Computed values

Formula, Symmetry, System, Functional, Calculated band gap Eg [eV]
In2AlP2As, I-4m2, at 3 GPa, DFT-LDA, 1.12